{"formula": "Sr2AgBiS4", "sg": "P2/m", "xc": "r2SCAN+rVV10", "elastic constant (C44) [GPa]": 28.9, "elastic constant (C55) [GPa]": 30.3, "elastic constant (C66) [GPa]": 29.6, "elastic constant (C15) [GPa]": -9.8, "elastic constant (C25) [GPa]": 6.3, "elastic constant (C35) [GPa]": -0.3}
{"formula": "ordered TiTe₁.₅Se₀.₅", "sg": "No. 6", "xc": "r2SCAN+rVV10", "elastic constant (C44) [GPa]": 14.4, "elastic constant (C55) [GPa]": 12.8, "elastic constant (C66) [GPa]": 34.6, "elastic constant (C15) [GPa]": -4.4, "elastic constant (C25) [GPa]": 4.6, "elastic constant (C35) [GPa]": -0.2}
{"formula": "Ca2Ni3GaGe4", "sg": "P-4m2", "xc": "r²SCAN", "elastic constant (C11) [GPa]": 163, "elastic constant (C12) [GPa]": 46.5, "elastic constant (C13) [GPa]": 78.4, "elastic constant (C33) [GPa]": 160, "elastic constant (C44) [GPa]": 39.3, "elastic constant (C66) [GPa]": 31.2}
{"formula": "C8HCsN4O2", "sg": "P-1", "xc": "r2SCAN+rVV10", "elastic constant (C24) [GPa]": -1.6, "elastic constant (C25) [GPa]": -0.2, "elastic constant (C26) [GPa]": -2.6, "elastic constant (C34) [GPa]": 5.8, "elastic constant (C35) [GPa]": 2.7, "elastic constant (C36) [GPa]": -1.8}
{"formula": "Ca1 O4 Y1", "sg": "No. 8", "xc": "r²SCAN", "elastic constant (C44) [GPa]": 34.7, "elastic constant (C55) [GPa]": 42.4, "elastic constant (C66) [GPa]": 7.8, "elastic constant (C15) [GPa]": -15.0, "elastic constant (C25) [GPa]": 14.4, "elastic constant (C35) [GPa]": 15.8}
{"formula": "Ag2 Au3 Ca2", "sg": "No. 12", "xc": "r²SCAN", "elastic constant (C46) [GPa]": 0.2}
{"formula": "S4 Ta1 Zr1", "sg": "No. 12", "xc": "r2SCAN+rVV10", "elastic constant (C44) [GPa]": 57.5, "elastic constant (C55) [GPa]": 37.5, "elastic constant (C66) [GPa]": 19.6, "elastic constant (C15) [GPa]": -10.1, "elastic constant (C25) [GPa]": -6.0, "elastic constant (C35) [GPa]": -41.8}
{"formula": "Fe4 Ga1 Sc1", "sg": "No. 216", "xc": "r²SCAN", "elastic constant (C11) [GPa]": 148, "elastic constant (C12) [GPa]": 69.6, "elastic constant (C44) [GPa]": 79.5}